Computed values

Ni(CO)4 on Al/Ni-terminated NiAl(110) in the presence of preadsorbed CH3 (5.3 × 10¹⁴ cm⁻²), 0.94 nm² cell by rev-vdW-DF2 (remark: the layer rearranges into a lower form than its reference) => length of the Ni–C bond in the adsorbed state 1.81 Å, length of the C–O bond in the adsorbed state 1.15 Å
Ni(CH3CH(CH3)NCHCHNC(CH3)CH3)(iPr-dad) adsorbed on Ni/Si-terminated NiSi(111), iPr-dad: 1,4-diisopropyl-1,4-diazabutadiene by rev-vdW-DF2 => length of the Ni–C bond in the adsorbed state 2.12 Å, length of the Ni–N bond in the adsorbed state 2.00 Å